When LaAuAl3 [I4mm] (element: Au) is calculated with r2SCAN, harmonic, the r2SCAN wavenumber of the lowest Γ-point optical phonon (negative when imaginary) is 83 cm⁻¹, the r2SCAN frequency of the highest-lying Γ phonon before the LO-TO correction is 343 cm⁻¹, the r2SCAN frequency of the softest cell-doubling mode (imaginary shown as negative) is 59 cm⁻¹, the softest unstable phonon frequency calculated with the r2SCAN functional (negative, or 0 if there is none) is 0 cm⁻¹, the maximum phonon wavenumber at the r2SCAN level is 344 cm⁻¹ and the mode-averaged phonon frequency ω_avg from the r2SCAN meta-GGA is 191 cm⁻¹. We ran r2SCAN+rVV10 on Li3BiTe [I4/mmm] and found that its mass density is 5.00 g cm⁻³, its energy relative to the most stable decomposition products is 71 meV per atom, its E_coh is 2.79 eV per atom and its electronic DOS g(E_F) is 0.15 per eV per atom. When Zn2HfSnN4 [P2_1] is calculated with r2SCAN meta-GGA, the computed direct band gap is 1.82 eV. When Mg2CrH6 [C2/c] is calculated with r2SCAN meta-GGA, the formation energy is -0.2 eV per atom. We ran Boltzmann transport at a constant relaxation time (r2SCAN's bands fitted to HSE06's, with spin-orbit coupling) on AuBr (gold monobromide) [F-43m] and found that its transport effective mass of holes for p = 10²⁰ cm⁻³ at 300 K is 0.83 m_0, its Seebeck coefficient at 300 K and a hole concentration of 10²⁰ cm⁻³ in the constant relaxation time approximation is 181 uV/K, its n-type power factor anisotropy at 300 K (best-axis peak over worst-axis value at the same doping) is 1.0, its p-type power factor anisotropy at 300 K (best-axis peak over worst-axis value at the same doping) is 1.0, its n-type Fermi surface complexity factor N_v*K* at 10²⁰ cm⁻³ and 300 K is 0.6 and its N_v*K* for holes (p = 10²⁰ cm⁻³, T = 300 K) is 3.0. We ran HSE06 hybrid DFT on Li6Mg2CdSi3Te12 [I-4] and found that its computed E_g is 2.5 eV. We ran G0W0 with spin-orbit coupling on ThHf3Zr4O16 [I-4m2] and found that its computed E_g is 6.1 eV. When Sn3Ge [Pna2_1] is calculated with r2SCAN meta-GGA, the magnetic moment is 0.0 μ_B/atom.